Calculated properties

Crystal & Symmetry & System & Functional & Remark & Computed E$_{gap}$ [eV] \\
\hline
Fe$_6$Ga$_2$N & P4/mmm & +2.4% (001) biaxial strain & hybrid DFT (HSE06) & - & 0.00 \\
Ni$_9$Cd$_3$CN$_2$ & P$\bar{3}$m1 & - & DFT (r2SCAN) & - & 0.00 \\
carbon dioxide & Pbcn & external pressure of 1.5 GPa & rev-vdW-DF2 & - & 6.47 \\
CH2Br2 & C2/c & - & HSE06+D3 & - & 5.66 \\
HfZr2Ti2O10 & R3m & at 15 GPa & hybrid DFT (HSE06) & - & 3.44 \\
Ni$_3$AuSn$_2$Sb & Cm & +3% (001) biaxial strain & hybrid DFT (HSE06) & - & 0.00 \\
TiAu$_6$Sn & C2/m & +0.75% (001) biaxial strain & DFT (r2SCAN) & - & 0.00 \\
TiZr$_3$S$_4$Se$_4$ & P3m1 & -0.5% axial strain in the [1$\bar{1}$00] direction & HSE06+D3 & - & 0.86 \\
CrTaF$_6$ & P4/mmm & P4/mmm ordering, 67% unlike pairs & hybrid DFT (HSE06) & - & 0.00 \\
Co$_4$NiAl$_3$ & P4mm & under +2.25% shear between [001] and [100] & PBEsol+DMFT & - & 0.00 \\
In2Se & P-3m1 & - & DFT (r2SCAN) & - & 0.00 \\
InGa$_3$P$_2$As$_2$ & R3m & - & DFT-PBEsol & - & 0.16 \\
W$_2$Si & P$\bar{3}$1m & - & hybrid DFT (HSE06) & - & 0.00 \\
Y$_4$CoRh$_5$Sn$_4$ & Pm & same cell size and shape as Sc$_4$CoRh$_5$Sn$_4$ & hybrid DFT (HSE06) & - & 0.00 \\
Ag$_4$Al$_3$GaTe$_8$ & Cm & ε = -4.5% along [001], all other strain components zero & hybrid DFT (HSE06) & doubtful & 0.40 \\
PdV$_2$S$_2$Se$_4$ & C2/m & - & PBEsol+DMFT & - & 0.00 \\